Calculated properties

## Na3Ga3Te2O12 [P2]
r2SCAN results
computed band-gap energy: 3.2 eV

## Sr3MgOs2Si3 [P4/nmm, no. 129]
PBEsol results
mean atomic volume: 23 Å^3/atom

## Li2CaO2 [P-3m1]
HSE06 results
computed lowest direct bandgap: 6.64 eV

## Na3CuAgTlAs2 [P1, no. 1]
r2SCAN results
mean atomic volume: 23 Å^3/atom

## CaAuSb [P63mc, no. 186]
r2SCAN results
K0: 50 GPa

## Sr2Be2O3Te [R32, no. 155]
HSE06 results
computed band-gap energy: 3.8 eV

## Nb9As2S10 [P-62m], (001) surface
r2SCAN results
surface formation energy: 0.1 J/m²

## YI3 [R-3]
the study of doping limits (r2SCAN+rVV10, against HSE06's band edges) results
p-type pinning energy relative to the VBM: 0.02 eV

## Ni3PdB2 [Fmm2, no. 42]
r2SCAN results
volumetric mass density: 8.97 g/cm³
formation energy ΔEcp relative to the most competing phases: 120 meV/atom
E_coh per atom: 5.24 eV per atom
N(EF): 0.55 per eV per atom

## Ti8NiIn3B12 [P-3, no. 147]
r2SCAN results
enthalpy of formation: -0.9 eV per atom

## ordered K0.5Na0.5GaTe2 [C2/c, no. 15]
r2SCAN+rVV10 results
volumetric mass density: 4.50 g/cm³
formation energy ΔEcp relative to the most competing phases: 23 meV/atom
E_coh per atom: 3.02 eV per atom

## Mg6Hg2Ti4O7 [P-3m1], (0001) surface
r2SCAN results
remark: on (0001), next to Hg and Ti
dissociative chemisorption energy of H2 with fragments on neighbouring sites at the r²SCAN level: 0.02 eV

## Y2TeO6 [P321, no. 150]
HSE06 results
total magnetic moment per atom: 0.0 μB/atom

## ScGeSe3 [R-3, no. 148], (0001)-oriented surface
r2SCAN+rVV10 results
VBM depth below vacuum: 6.4 eV

## LaLu(BO3)2 [P-1]
an estimate of Ce³⁺'s light (r2SCAN+U ΔSCF and a learned potential's force constants, scaled to measurement) results
predicted energy of the 5d–4f luminescence of Ce³⁺: 3.50 eV

## Na2MgSi [P63/mmc, no. 194], (0001)-oriented surface
r2SCAN results
VBM depth below vacuum: 2.1 eV